Simulation summary

[DFT (PBEsol)] MgTl2SiTe4 [I-42m, no. 121]: elastic tensor component C33 = 59.60 GPa, elastic tensor component C44 = 13.60 GPa, ν_H = 0.295, longitudinal acoustic velocity (polycrystalline average) = 2.562 km/s, shear sound speed (polycrystalline) = 1.381 km/s, Debye temperature Θ_D from the average sound velocity = 147.4 K
[GW (G₀W₀@PBEsol)] CaSn2S5 [Pmmn], sheet, 3 layers: calculated band-gap energy = 2.70 eV
[HLE16] RbMgBO3 [P2_13, no. 198], neutral Li in an interstitial position, 24-atom cell: net μ_spin per cell = 1 μ_B, maximum atom-resolved spin moment = 0.146 μ_B
[DFT (PBEsol)] Cd8S7Se [Pmm2], neutral S vacancy (site 2 of 5), 32-atom cell, from the pure elements: defect formation energy = 2.83 eV
[GAM] LaPt4Zn [F-43m, no. 216], neutral N in an interstitial position, 24-atom cell: electronic density of states near the Fermi level (within about 0.4 eV) = 0.455 states/eV per atom
[HSE06+D3(BJ)] TaMoS4 [R3m, no. 160], Bi atom occupying a Ta lattice site, 1 in 4: energy of substitution = 5.79 eV
[HSE06+D3] InGaSTe [P-3m1, no. 164], two-dimensional crystal, 2 layers: cleavage energy = 0.22 J/m^2
[DD-r²SCANH] ordered Mg0.625Cd0.375S [P-4, no. 81]: calculated widest DOS gap near the Fermi level E_F = 4.237 eV, calculated HOMO-LUMO energy gap ΔE_HL = 4.237 eV
[DFT-LDA] Ra2MgSb2 [Ibam, no. 72], neutral vacant Sb site, 30-atom cell, from the pure elements (remark: doubtful: it includes the strain energy of another functional's geometry): defect formation energy = 3.15 eV
[HISS+SOC] HfP2O6F2 [P-3m1, no. 164]: calculated band-gap energy = 7.82 eV
[DFT (PBEsol)] nickel monoboride [Cmcm, no. 63], P atom occupying a B lattice site, 1 in 12: energy of substitution = 1.50 eV
[PET-OMat-S (machine-learned potential)] ZrRhAs [P-62m], (10-10) surface, 5.7 Å film: γ_surf = 1.68 J/m^2
[rMS-RPBEl] Ru2ZnAl3 [P4/mmm], Li substituting for Zn, 1 in 4 (remark: doubtful: it includes the strain energy of another functional's geometry): energy of substitution = 0.07 eV
[DFT (r2SCAN)] Zn2ZrF8 [C2/m, no. 12], (001) facet, 12.8 Å film: calculated smallest valence-to-conduction band gap at the same k-point = 5.423 eV
[SevenNet-l3i5 (machine-learned potential)] Mg6S5Se [C2/m, no. 12], Te atom occupying a Se lattice site, 1 in 6: energy of substitution = 1.37 eV
[hybrid DFT (HSE06)] SrAgIn2 [R-3m, no. 166]: electronic density of states near the Fermi level (within about 0.2 eV) = 0.373 states/eV per atom, average band velocity magnitude at E_F = 7.276 10⁵ m/s
[PBEsol+DMFT] Sc3Ir2Co [P-3m1, no. 164], Zr atom occupying a Sc lattice site (next to 1 Co and 7 Ir), 5.56% Zr: long-time d-shell moment in the paramagnet (maximum over sites) = 0.493 μ_B, max. instantaneous d moment = 1.475 μ_B
[DFT (r2SCAN)] Y3Ag3Ga8 [C2/m, no. 12], Ca atom occupying an Y lattice site (17-fold site), 1 in 6: electronic density of states near the Fermi level (within about 0.4 eV) = 0.223 states/eV per atom
[DFT (PBEsol)] Ti3Mo2Al [P4/mmm]: bulk modulus = 154 GPa
[SCAN+rVV10] NbMo3SSe7 [P3m1], Cl substituting for S, 1 in 4: electronic density of states near the Fermi level (within about 0.4 eV) = 0.271 states/eV per atom
[GAM] Sc3SiC [Pm-3m, no. 221], neutral O in an interstitial position, 40-atom cell (remark: doubtful: the cells may differ in a second way, such as a distortion that only some of them made, so their differences needn't come from the stated change): electronic density of states near the Fermi level (within about 0.4 eV) = 0.479 states/eV per atom
[hybrid DFT (HSE06)] CoGa2Al6 [P-62m, no. 189], (10-10) facet, 5.9 Å film (remark: doubtful): work function φ = 4.39 eV
[r²SCAN+D3(BJ)] Ti4MoRu3 [P4/mmm, no. 123]: electronic density of states near the Fermi level (within about 0.4 eV) = 0.537 states/eV per atom
[DFT (PBEsol)] In3Ga2P4Sb [Cm, no. 8], (010) facet, 8.2 Å film: γ_surf = 0.65 J/m^2
[TPSS] MgCuP [P4/nmm, no. 129]: enthalpy of formation = -0.45 eV/atom
[PBEsol+SOC] TaTi2O6 [P42/mnm], (001) surface, 8.9 Å film: maximum atom-resolved spin moment = 0.522 μ_B, largest single-atom μ_orb (magnitude) = 0.010 μ_B
[DFT (PBEsol)] TiNi4 [I4/m, no. 87], (110) facet, 4.0 Å film: γ_surf = 2.87 J/m^2
[hybrid DFT (HSE06)] ordered TlCl0.6Br0.4 [C2/m, no. 12], (010) facet, 6.6 Å film: γ_surf = 0.14 J/m^2
[rev-vdW-DF2] MoSSe [Pmma, no. 51]: enthalpy of formation = -0.86 eV/atom
[vdW-DF] CoNi, (001) slab, about 8 Å thick ({10-11} on the underlying hexagonal axes), with Mn for the outermost Co: electronic density of states near the Fermi level (within about 0.2 eV) = 1.299 states/eV per atom, spin polarisation near the Fermi level = -48.90 %, maximum atom-resolved spin moment = 3.349 μ_B
[vdW-DF3-opt1] CdHg2SeTe2 [Imm2], (100) surface, 11.3 Å film: VBM depth below vacuum = 5.18 eV
[hybrid DFT (HSE06)] Y6TaO12 [R-3, no. 148]: electronic density of states near the Fermi level (within about 0.4 eV) = 0.451 states/eV per atom